DFT results

hybrid DFT (HSE06) predicts that the (110) facet of Sc3MoO7 in No. 20 (O-terminated, with 2 O and 2 Sc beneath, from the bulk band edges) has a CBM depth below vacuum of 4.49 eV.